Simulation summary

| Formula | Space group | Method | Mean distance from the K site to its 4 nearest neighbours [Å] |
|---|---|---|---|
| monoclinic ordered KTa₀.₅Nb₀.₅O₃ | C2 | DFT (r2SCAN) | 2.612 |